First-principles data

[r²SCAN] interstitial H at the interface between SiO2 and Si0.75Ge0.25(110) strained to the Si lattice, 0.6 Å into the Si0.75Ge0.25 from interface 2, bonded to 1 O at charge +1, bonded to 1 Si at charge -1 (remark: one site in one model; shallow levels aren't counted; its depth differs with its charge): q(EF = E_VBM), Si0.75Ge0.25 = 1 e, stable charge state at the CBM of Si0.75Ge0.25 = -1 e